Simulation summary

CsKCl [R3m] was studied in vdW-DF3-opt2, where its E_form equals -1.36 eV/atom.
Co2V2O7 (cobalt pyrovanadate) [P21/c] was studied in r²SCAN+U, where its E_form equals -2.01 eV/atom.
Within r2SCAN, SrCuBS4 [P42/mnm] is found to have an E_form of -0.94 eV/atom.
GdYAl2O6 [Pmn21] was studied in r2SCAN, where its E_form equals -3.61 eV/atom.
Within r²SCAN+rVV10, Ba4SbN4 [C2] is found to have an E_form of -0.80 eV/atom.
Within r2SCAN, PbBiTe2 [R-3m] is found to have an E_form of -0.22 eV/atom.
Mn2TiAl [Fm-3m] was studied in revTPSS, where its E_form equals -0.34 eV/atom.
CaSnTe2 [R-3m] was studied in r²SCAN+rVV10, where its E_form equals -1.05 eV/atom.
CaZnSnP2 [P63mc] was studied in r²SCAN+rVV10, where its E_form equals -0.69 eV/atom.
TiGe2O6 [P42/mnm] was studied in r2SCAN, where its E_form equals -2.29 eV/atom.
Within r2SCAN, Tl2AgAl3Si3O12 [Cc] is found to have an E_form of -2.62 eV/atom.
Within r²SCAN+U, NiZr(BO3)2 [R-3] is found to have an E_form of -2.73 eV/atom.
BaPt2S3 [P41212] was studied in r2SCAN, where its E_form equals -1.17 eV/atom.
Within r2SCAN, SrCu9Zn4 [I4/mcm] is found to have an E_form of -0.12 eV/atom.
PbLaCuSe3 [Pnma] was studied in HSE06, where its E_form equals -1.22 eV/atom.
NaAgTa2O6 [R3] was studied in r2SCAN, where its E_form equals -2.56 eV/atom.
Within HSE06+D3, Cs2PbO3 [Cmcm] is found to have an E_form of -1.27 eV/atom.
Within r2SCAN, Pt2Ga [I4/mmm] is found to have an E_form of -0.50 eV/atom.
Within r²SCAN+rVV10, NbO2 (niobium dioxide) [Pbcn] is found to have an E_form of -2.76 eV/atom. When NbO2 (tetragonal, I41/a) is measured, the formation enthalpy is -807 kJ/mol (298 K).
Tl2Se (thallium(I) selenide) [R-3m] was studied in r²SCAN+rVV10, where its E_form equals -0.41 eV/atom. In the lab, Tl2Se (phase not stated) shows a formation enthalpy of -94.1 kJ/mol, or -0.325 eV/atom (298.15 K).
K12Pr10Se3S20 [P2] was studied in r²SCAN+rVV10, where its E_form equals -2.00 eV/atom.
Hf4SiB7 [P-6m2] was studied in r2SCAN, where its E_form equals -0.85 eV/atom.
Within PBEsol, Pd2AgHg [I4/mmm] is found to have an E_form of -0.19 eV/atom.
Zr [R-3m] was studied in r²SCAN+D4, where its E_form equals 0.05 eV/atom.
LiTiO2 [Fd-3m] was studied in r2SCAN, where its E_form equals -2.83 eV/atom.
GaBi [P4/nmm] was studied in r²SCAN+rVV10, where its E_form equals 0.07 eV/atom.
Within r2SCAN, GeSe [C2/m] is found to have an E_form of -0.18 eV/atom. In experiments on GeSe (Pnma), the formation enthalpy is -50.3 kJ/mol (298.15 K, fluorine combustion calorimetry).
Within HSE06, CdSe (cadmium selenide) [Pa-3] is found to have an E_form of -0.66 eV/atom. As measured, CdSe (α, P63mc) has a formation enthalpy of -143.1 kJ/mol, or -0.7416 eV/atom (298.15 K, selected value from second and third law evaluations, vapour pressure and EMF).
Within r2SCAN, Sc2Ti5Ge2N10 [P-3m1] is found to have an E_form of -1.51 eV/atom.
Within PBEsol, Li6Pd2H7 [Fm-3m] is found to have an E_form of -0.41 eV/atom.
K2MgV2O7 [P42/mnm] was studied in r²SCAN+U, where its E_form equals -2.56 eV/atom.
Within r2SCAN, Sc3Hf3Os4Ir2 [Pmm2] is found to have an E_form of -0.85 eV/atom.